First-principles data

Formula & Symmetry & Method & Result \\
\hline
Cu2S & P43212 & r2SCAN shifted to the HSE06 gap & ordinary index n_o at 589 nm (E ⊥ c) 3.82; refractive index at 589 nm for light polarized along c 3.81 \\
CsMoF₄ & P2₁/c & r2SCAN+U shifted to the HSE06 gap & principal refractive index at 589 nm (axis nearly normal to the ab plane) 1.61; real part of the refractive index for E ∥ b at 589 nm 1.61; refractive index at 589 nm in a direction 5° from the a axis 1.63 \\